Simulation summary

r2SCAN+rVV10 run on H/Ge(111) at a coverage of one H on every top-layer Ge atom, etch step (*Ge)3GeH + NF2(g) → (*Ge)3Ge• + NHF2(g) (NF2• taking H), simulation cell of 1.25 nm² (remark: not checked against measurements) finished: E_ads = E(surface + reactant) − E(surface) − E(reactant) = -0.12 eV, reaction energy from separated reactants to separated products = -0.07 eV, adsorbed product complex energy with respect to the isolated reactants = -0.32 eV, desorption energy E_des of the volatile product = 0.25 eV
r2SCAN+rVV10 run on amorphous SiO2 with a free OH density of 1.4 nm⁻², etch step (*O)2SiF2 + Cl2(g) → (*O)SiClF2 + *OCl (Cl2 breaking the Si-O back bond; once the site has reacted with 1 HF), 1.45 nm² slab cell, reaction at the Si with starting bonds of 1.58 and 1.58 Å to F and 1.59 and 1.61 Å to O, of which the 1.61 Å one is cleaved (remark: not checked against measurements; one patch of a glass that a learned potential made; one site of one small amorphous model; the surface is metastable, as it has a lower form) finished: E_ads = E(surface + reactant) − E(surface) − E(reactant) = -0.38 eV
rev-vdW-DF2//r2SCAN+rVV10 run on bare W-terminated WC(0001), etch step CHF3(g) → CHF2 (on 3 W) + F (on 3 W) (CHF3 breaking its C-F bond), surface area of 0.88 nm² per cell (remark: not checked against measurements) finished: E_ads of the reactant prior to reaction (more negative = stronger binding) = -0.16 eV, energy of the product relative to the separated reactants = -1.68 eV
HSE06-D3(BJ)//r2SCAN+rVV10 run on HfO2(-111) (monoclinic phase, bare surface), ligand transfer O* + SiF4 → O-SiF3* + F*, which hands F to a top Hf atom (originally bonded to 6 O), surface area of 1.31 nm² per cell (remark: not checked against measurements) finished: E_ads of the reactant prior to reaction (more negative = stronger binding) = -2.00 eV, energy of the product relative to the separated reactants = -2.01 eV, best-site reaction energy, ΔE_r, with the separated reactants as the zero of energy = -2.14 eV
RPBE//r2SCAN+rVV10 run on Si(100)-(2×1), with one H on each dimer atom, reaction Si-H* + InCp → Si-In* + CpH (ligand exchange on a hydrogen-ended surface), 1.18 nm² cell (remark: not checked against measurements) finished: E(pre-reaction complex) − E(surface) − E(gas-phase reactant) = 0.24 eV, reaction energy from separated reactants to separated products = 0.83 eV, reaction energy ΔE from non-interacting reactants to adsorbed products, desorption not included = 0.85 eV, desorption energy of the gaseous byproduct = -0.02 eV
HSE06-D3(BJ)//r2SCAN+rVV10 run on amorphous InGaZnO4 surface with an OH density of 6.9 nm⁻², reaction O-MoF5* + H2O → O-MoF4(OH)* + HF (co-reactant's ligand exchange; following O-H* + MoF6 → O-MoF5* + HF; the grafted Mo is bonded to one O and one OH of the surface), A = 1.16 nm² per surface cell (remark: not checked against measurements; one patch of a glass that a learned potential made) finished: adsorption energy before reaction, E(adsorbed) − E(separated) = -0.86 eV, reaction energy from separated reactants to separated products = -0.06 eV, ΔE_rxn from the separated reactants to the separated products, at the most favourable site found = -0.10 eV, product-complex energy relative to the separated reactants (products adsorbed, not yet desorbed) = -0.82 eV, desorption energy E_des (gaseous product) = 0.76 eV
HSE06-D3(BJ)//r2SCAN+rVV10 run on SnF4(001) surface, ligand transfer F* + GeCl4 → Cl* + GeFCl3, which hands Cl to a top Sn atom (originally bonded to 6 F), surface area of 1.65 nm² per cell (remark: not checked against measurements) finished: E_ads of the reactant prior to reaction (more negative = stronger binding) = -0.36 eV, reaction energy from the separated reactants to the separated products = -0.26 eV, final-state energy before desorption, relative to the separated reactants = -0.72 eV, desorption energy of the product molecule = 0.47 eV
r2SCAN+rVV10 run on clean InP(110), etch step *InF + HF(g) → *InF-F + H (on 1 P), where F is shared with In (HF splitting its H-F bond; once the site has reacted with 1 HF), surface area of 1.47 nm² per cell (remark: not checked against measurements) finished: E_ads of the reactant prior to reaction (more negative = stronger binding) = -1.22 eV, energy of the product relative to the separated reactants = -0.83 eV